DFT results

The Ti_{Si}–C_{i} complex in 4H-silicon carbide (4H polytype, charge +2, Cs symmetry, local vibrational mode: the highest of 2, mainly a stretch of C-C) was studied in r2SCAN, where its share of the mode's kinetic energy (on a C 1.27 Å from the defect's C) equals 0.53, its share of the mode's kinetic energy (on the defect's C) equals 0.47 and its angle of the motion from the c axis (for the defect's C) equals 60 degrees.